Calculated properties

Within r2SCAN, tetragonal HfHoN2 (P4/mmm, tetragonal) (remark: 4f moments left out) is found to have a magnetization M of 0.0 μ_B/atom.
Within r2SCAN, Zr4ReO3(PO4)(P2O7)3 (P1) is found to have a calculated density of 3.36 g cm⁻³, a decomposition energy (negative if stable) of 63 meV atom⁻¹ and an atomization energy per atom of 6.07 eV/atom.